r²SCAN+rVV10 and r²SCAN run on Ba2MgP2 in Ibam finished: Frohlich constant for electrons = 1.11, conduction-band polaron binding energy = 33 meV, polaronic electron mass = 0.45 m_e, Fröhlich polaron coupling constant for holes = 1.17, E_bind of the hole polaron = 35 meV, h⁺ polaron eff. mass = 0.52 m_e
r2SCAN run on L12 TiPt3 finished: N(EF) including spin-orbit coupling = 0.24 per eV per atom, E_coh (SOC) = 5.92 eV per atom
r2SCAN run on NASICON-type MgTi4(PO4)6, 600 K finished: median MFP of heat-carrying phonons = 6.3 nm, median phonon group velocity (heat-carrying modes) = 3.5 km/s, κ-weighted median phonon relaxation time = 1.3 ps
HSE06 + SOC run on Nb2Co2InSb in I-42d, holes finished: thermopower S with 1e+18 carriers/cm³ at 900 K = 451 μV/K, thermopower S with 1e+19 carriers/cm³ at 900 K = 438 μV/K, thermopower S with 1e+20 carriers/cm³ at 900 K = 256 μV/K, thermopower S with 1e+21 carriers/cm³ at 900 K = 112 μV/K
r²SCAN and r²SCAN+rVV10 run on CdI2-type MgI2 finished: static k value = 7.1
r²SCAN+rVV10 and r²SCAN run on orthorhombic Re2O5(SO4)2 in Pba2, no. 32 finished: second-order elastic constant C11 = 36.7 GPa, second-order elastic constant C12 = 16.4 GPa, second-order elastic constant C13 = 12.0 GPa, second-order elastic constant C22 = 74.2 GPa, second-order elastic constant C23 = 14.2 GPa, second-order elastic constant C33 = 25.2 GPa
r²SCAN + SOC run on β-Ag3VO4, hole-type charge carriers (remark: The undoped crystal's own electrons and holes change the coefficient by 10 μV/K or more up to 10¹⁸ per cm³ at 600 K and up to 10¹⁹ at 900 K, and the second set's often at heavier doping and lower temperature too. Those values, of which some even have their sign reversed, hang on the gap, and on giving electrons and holes the same relaxation time. r2SCAN usually makes a gap too narrow. HSE06 gives these bands a gap of 1.98 eV) finished: thermopower S with 1e+18 carriers/cm³ at 600 K = 743 μV/K, thermopower S with 1e+19 carriers/cm³ at 600 K = 566 μV/K, thermopower S with 1e+20 carriers/cm³ at 600 K = 369 μV/K, thermopower S with 1e+21 carriers/cm³ at 600 K = 178 μV/K
r2SCAN run on orthorhombic Sr2Si finished: average on-site IFC (Sr) = 57 N/m, average on-site IFC (Si) = 62 N/m
r2SCAN run on monoclinic SrCaLaBiO6 in Pc, no. 7 finished: specific heat at constant volume at 298 K = 0.363 kJ/(kg K)
HSE06 + SOC run on monoclinic BaSnGeO5 in C2/c, no. 15, electrons as charge carriers finished: thermopower S with 1e+18 carriers/cm³ at 300 K = -357 μV/K, thermopower S with 1e+19 carriers/cm³ at 300 K = -172 μV/K, thermopower S with 1e+20 carriers/cm³ at 300 K = -49 μV/K
r²SCAN+U and HSE06 run on triclinic NiCoV4O12 in P1, no. 1 finished: static k value = 8.7
r2SCAN run on Ba3Ti2O7 in I4/mmm finished: closest Ti–O contact distance = 1.94 Å, closest Ba–O contact distance = 2.76 Å